Simulation summary

Crystal	Case	Functional	Remark	Result
monoclinic HfO2(010) between W(110) electrodes	W atom (bonded to 10 W at 2.65 to 3.15 Å and 1 Hf at 3.15 Å; 3.8 Å from the defect's centre; in the electrode's outer plane) at N on O's site (1.5 Å outside the electrode's outer plane) in a stack	r2SCAN ΔSCF	atoms' shifts narrowly missed their lab check; one small model of the interface; atoms move off their sites	core-level W 4f7/2 binding energy (from the Fermi level, calibrated to one measured line) 30.51 eV; core-level W 4f binding-energy shift (relative to the mean line inside the electrode without the defect) -0.51 eV
pristine Pt(111)	W atom (in Cl4W; bonded to 4 Cl, and to 3 Pt of the surface) of the adsorbed product of the step WCl5 → WCl4* + Cl*, surface coverage 0.94 nm⁻²	r2SCAN ΔSCF on r2SCAN+rVV10 geometries	its lab check passed, but had no case like this; the program warned about the relaxation's electronic state; its calibration, in a metal, may not carry over; the product may have lower forms; less sure for a transition metal in a compound	core-level W 4f7/2 binding energy (from the Fermi level, calibrated to one measured line) 33.05 eV
pristine Ti(0001)	W atom (in Cl4W; bonded to 4 Cl, and to 5 Ti of the surface) of the adsorbed product of the step WCl5 → WCl4* + Cl*, surface coverage 0.84 nm⁻²	PBEsol ΔSCF on r2SCAN+rVV10 geometries	its lab check passed, but had no case like this; its calibration, in a metal, may not carry over; the product may have lower forms; less sure for a transition metal in a compound	core-level W 4f7/2 binding energy (from the Fermi level, calibrated to one measured line) 31.28 eV
bare Pd(111)	W atom (in Cl4W; bonded to 4 Cl, and to 4 Pd of the surface) of the adsorbed product of the step WCl5 → WCl4* + Cl*, coverage 0.95 per nm²	RPBE ΔSCF on r2SCAN+rVV10 geometries	its lab check passed, but had no case like this; its calibration, in a metal, may not carry over; the product may have lower forms; less sure for a transition metal in a compound	core-level W 4f7/2 binding energy (from the Fermi level, calibrated to one measured line) 32.62 eV
pristine W(110)	surface W atom (bonded to 10 W, and to C of the adsorbate; 0.1 Å above the adsorbate-free surface's top heavy atom; one of 2 alike) beside intact adsorbed hexafluorobutadiene, surface coverage 0.88 nm⁻²	PBEsol ΔSCF on r2SCAN+rVV10 geometries	its lab check passed, but had no case like this; at best metastable, as a reacted form is lower	core-level W 4f7/2 binding energy (from the Fermi level, calibrated to one measured line) 31.04 eV; core-level W 4f7/2 binding-energy shift (relative to the substrate's own line) -0.36 eV